Computed values

Task: estimate the rev-vdW-DF2//r²SCAN+rVV10 result for the etch step *WOCl2 + *Cl → WOCl3(g) (the W is an adatom, and takes Cl from the terrace) on W(110) with 0.9 Cl per nm² on its terrace (1.13 nm² cell) (remark: not checked against measurements; a higher saddle may lie on the way; the open-shell product is less sure).
Answer: overall activation energy with desorption included, taken as the largest climb from any state to a later one 5.47 eV

Q: What does BEEF-vdW on rescaled rev-vdW-DF2 geometries give for outward diffusive transport of H at the mixed Ni–Si termination of NiSi(111) (axes b < a < c, 1.3 H atoms/nm², from its most stable site 2.15 to 4.3 Å deep to that up to 2.15 Å deep) (remark: not checked against measurements)?
A: The energy barrier for the entire pathway, neglecting zero-point vibrational energy is 0.20 eV.

Q: What does RPBE//r²SCAN+rVV10 give for the etch step *ReF3 + *F → ReF4(g) (the Re is an adatom, and takes F from the terrace) on Re(0001) whose terrace holds 8.6 F atoms per nm² (1.05 nm² cell) (remark: not checked against measurements; the open-shell product is less sure)?
A: The overall activation energy with desorption included, taken as the largest climb from any state to a later one is 2.28 eV.

Task: estimate the rev-vdW-DF2 result for inward migration of atomic carbon at the (111) surface of palladium (1.7 C atoms/nm², from its most stable site up to 2.15 Å deep to that 2.15 to 4.3 Å deep).
Answer: energy barrier for the entire pathway, neglecting zero-point vibrational energy 1.76 eV, zero-point vibrational energy (ZPVE) correction to the barrier height 0 eV and pre-exponential factor at 300 °C 5.8e+12 s⁻¹